Calculated properties

Formula, System, Theory, m(MoF) within the atomic spheres at t = 145.31 fs [Bohr magnetons], m(MoF) within the atomic spheres at t = 187.81 fs [Bohr magnetons], m(MoF) within the atomic spheres at t = 253.19 fs [Bohr magnetons]
initially clean Mo(110) with 4.8 F atoms added per nm², "recoil ejection of MoF from the surface, outward-normal kick to the whole MoF group incl. shared ligands, 10 Mo-Mo, 1 Mo-F and 2 F-Mo bonds to the surface, Mo 1.37 Å below the highest atom, 0.84 nm² cell, 0 K, single trajectory at 9.81 eV recoil", r2SCAN molecular dynamics, 3.84, 3.87, 4.02